DFT results

With r²SCAN, we obtain for the (11-20) surface plane of InGaS3 (P61) an E_vac − E_VBM of 6.4 eV.